[r²SCAN] Mn-Pd-Pt compound Mn2PdPt (I4/mmm): energy of formation = -0.66 eV per atom
[r²SCAN] GaVO4 (Fd-3m): energy of formation = -2.20 eV per atom
[r²SCAN] CaAl2Si2 (calcium aluminum silicide) (P-3m1), no spin: energy of formation = -0.36 eV per atom
[r2SCAN+rVV10] Tl3W2Cl9 (thallium tungsten chloride) (R3m): energy of formation = -1.13 eV per atom
[r2SCAN+U] CaPrCoO4 (calcium praseodymium cobalt oxide) (I4mm): energy of formation = -2.69 eV per atom
[r²SCAN] CuFe3O6 (copper iron oxide) (R-3): energy of formation = -1.41 eV per atom
[r²SCAN] MgZnPt2O6 (R3): energy of formation = -1.29 eV per atom
[r2SCAN+D4] P3N3Cl3F3 (Cmc21): energy of formation = -1.34 eV per atom
[HSE06] infinite-layer SrFeO2 (P4/mmm): energy of formation = -2.22 eV per atom
[PBE] NaAlTe2 (sodium aluminum telluride) (Pna21): energy of formation = -0.68 eV per atom
[r²SCAN] NiZrF6 (R-3): energy of formation = -3.35 eV per atom
[r2SCAN0] fluorite-type RaF2: energy of formation = -4.15 eV per atom
[r2SCAN+rVV10] Sr3UO6 (P21/c): energy of formation = -3.39 eV per atom [measured: Sr3UO6 (P21): formation enthalpy = -760.2 kcal/mol (298 K, solution calorimetry)]
[r²SCAN] HSi3O5F (Ama2): energy of formation = -2.66 eV per atom
[r2SCAN+rVV10] CsK2CdI5 (cesium potassium cadmium iodide) (I4/mcm): energy of formation = -1.39 eV per atom
[r²SCAN] ErYCl6 (erbium yttrium chloride) (P-3): energy of formation = -2.59 eV per atom